Computed values

| Formula | Space group | System | Method | Remark | Result | measured |
|---|---|---|---|---|---|---|
| Co | No. 191 | - | DFT-LDA | - | density of states within about 0.2 eV of the Fermi energy 0.854 states/eV per atom; Fermi-surface average of vF 3.079 10⁵ m/s; degree of spin polarisation around EF -44.03 %; largest local magnetic moment (spin contribution) 1.585 μB | Co (phase not stated): ordered moment 1.71 μB (for Co, spin moment, 3d plus 4s, neutron diffraction) |
| 2H-TaS2 | P63/mmc | Te substituting for S, 1 in 16 | rVV10 | doubtful: the cells may differ in a second way, such as a distortion that only some of them made, so their differences needn't come from the stated change | density of states within about 0.4 eV of the Fermi energy 0.640 states/eV per atom | - |